Task: estimate the DFT (LDA) result for ordered Nb3Al0.5In0.5 [Pm-3] (remark: doubtful: it includes the strain energy of another functional's geometry).
Answer: mixing energy relative to Nb3Al and Nb3In in the Pm-3n structure -3.891 meV atom⁻¹